Computed values

HSE06 hybrid DFT predicts that RbHg2ScTe4 (rubidium mercury scandium telluride) (I222) has an electron effective mass of 0.52 m_e.

rSCAN predicts that MgNa2SnS4 (magnesium sodium tin sulfide) (P-42m) (constrained to the MgAg2SnS4 lattice) has an electron effective mass of 0.32 m_e.

rev-vdW-DF2 predicts that tritin tetroxide (P21/c) (+1.5% uniaxial deformation along [001]) has an electron effective mass of 0.60 m_e.

GGA-PBEsol predicts that ordered Si0.125Ge0.875 (P-4m2) (under 6 GPa) (remark: doubtful: the gap is so narrow that the bands may be inverted) has an electron effective mass of 0.25 m_e.

HSE06+D3 predicts that Bi2Te3 (P-3m1) (+2% biaxial strain in the (0001) plane) has an electron effective mass of 0.13 m_e. Experimentally, unstrained Bi2Te3 (tetradymite, R-3m) has an electron mass of 0.58 m_e (density-of-states).

r²SCAN+D3(BJ) predicts that montroydite (mercury(II) oxide) has an electron effective mass of 1.17 m_e.

r²SCAN+D3(BJ)-ATM gives thiourea (CH4N2S) phase VI (under 3 GPa) an electron effective mass of 1.65 m_e.

r²SCAN+rVV10 gives PbTi4O9 (lead titanium oxide) (C2) an electron effective mass of 4.02 m_e.

rVV10 predicts that C14H12Cl6Si2 (P-1) (under 0.5 GPa) has an electron effective mass of 2.15 m_e.

HLE16 gives Mg4Hg3S3Te4 (R3m) (remark: doubtful: the gap is so narrow that the bands may be inverted) an electron effective mass of 0.19 m_e.

rev-vdW-DF2 gives SnBr2I2 (C2/c) (under 2 GPa) (remark: doubtful) an electron effective mass of 1.18 m_e.

DFT-LDA gives MoCl6 (molybdenum chloride) (P-31m) an electron effective mass of 1.04 m_e.

HSE06 hybrid DFT predicts that Lu3NbO7 (lutetium niobium oxide) (Cmcm) (constrained to the La3NbO7 lattice) (remark: doubtful) has an electron effective mass of 1.00 m_e.

HISS gives C2As2F12N2Te4 (P21/c) (under 1 GPa) (remark: doubtful) an electron effective mass of 2.39 m_e.

HSE06 hybrid DFT predicts that ordered Ga0.25Al0.75P0.5Sb0.5 (Amm2) (-3% [001] uniaxial strain, lateral dimensions fixed) has an electron effective mass of 0.22 m_e.

rVV10 gives C16H12N8Te2 (P-1) (remark: doubtful) an electron effective mass of 4.24 m_e.

DFT-LDA gives C6H6N4O2 (P-1) (at 2 GPa) (remark: doubtful) an electron effective mass of 2.57 m_e.

GGA-PBEsol predicts that Ga2TeSe2 (P1) has an electron effective mass of 0.13 m_e.

GGA-PBEsol predicts that Ca4TiN4 (calcium titanium nitride) (P-1) (-1% uniaxial deformation along [001]) has an electron effective mass of 0.51 m_e.

DFT-LDA predicts that NaTlZn2P2 (sodium thallium zinc phosphide) (P-3m1) has an electron effective mass of 0.30 m_e.

rVV10 gives C2N2Se3 (Pnma) an electron effective mass of 0.70 m_e.

SCAN predicts that Mg2Al2CdS6 (magnesium aluminum cadmium sulfide) (C2/m) has an electron effective mass of 0.37 m_e.

LAK gives LuBiC3N6 (R3) (+2% biaxial strain in the (0001) plane, other dimensions held) (remark: doubtful) an electron effective mass of 1.25 m_e.

HSE06 hybrid DFT gives ZnCu2SiS2Se2 (Fmm2) an electron effective mass of 0.20 m_e.

PBEsol+U gives magnesium diphosphate (P21/c) (constrained to the Fe2P2O7 lattice) an electron effective mass of 0.45 m_e.

r²SCAN+D3(BJ) gives TlGaCl6 (thallium gallium chloride) (C2) an electron effective mass of 0.90 m_e.

SCAN gives C4H4FN3O (P21/c) (under 6 GPa) (remark: doubtful) an electron effective mass of 2.88 m_e.

HSE06 hybrid DFT gives CsGdTe2 (cesium gadolinium telluride) (P63/mmc) an electron effective mass of 0.43 m_e.

DFT-LDA gives PtN2 (Pa-3) (remark: doubtful) an electron effective mass of 0.82 m_e.

GGA-PBEsol gives yttrium orthovanadate (I41/amd) (ε_biax = -1% in the (100) plane) an electron effective mass of 1.09 m_e.

GGA-PBEsol gives InGa2PAs2 (Imm2) an electron effective mass of 0.03 m_e.

DFT-LDA gives C3H12GaN (R3m) (under 4 GPa) (remark: doubtful) an electron effective mass of 1.56 m_e.